Calculations on tetragonal PdRb3F5 (P4/mbm, No. 127) with HSE yield a computed band gap Eg of 4.71 eV.

With r²SCAN, we obtain for orthorhombic Ga4PdRu3 (Pmmm, No. 47) a computed band gap Eg of 0.00 eV.

With r²SCAN, we obtain for monoclinic Tc2RbCs3O8 (C2/m, No. 12) a computed band gap Eg of 0.16 eV.

With HSE, we obtain for SC16 GaAs a computed band gap Eg of 0.00 eV. Experimentally, GaAs (phase not stated) has a band gap of 1.42 eV (crystalline material).

Calculations on monoclinic AuSrSbTe3 (P21/m, No. 11) with r2SCAN+rVV10 yield a computed band gap Eg of 0.55 eV.

Calculations on InF3 (Pm-3m) with HSE yield a computed band gap Eg of 6.14 eV. When InF3 (R-3c) is measured, the band gap is 8.2 eV.

Calculations on orthorhombic GaAgP2S6 (Pbca, No. 61) with HSE yield a computed band gap Eg of 3.33 eV.

With HSE, we obtain for trigonal CeAgKBr6 (P-31c, No. 163) a computed band gap Eg of 1.85 eV.

Calculations on orthorhombic BaTeSe2 (C222, No. 21) with HSE yield a computed band gap Eg of 0.00 eV.

Calculations on triclinic Sr(OH)Br·4H2O (P-1, No. 2) with HSE yield a computed band gap Eg of 5.52 eV.

Calculations on monoclinic Pu2NI3 (C2/m, No. 12) with r2SCAN+rVV10 yield a computed band gap Eg of 0.36 eV.

Calculations on tetragonal IrMgLa2Ca (P4/mmm, No. 123) with r²SCAN yield a computed band gap Eg of 0.00 eV.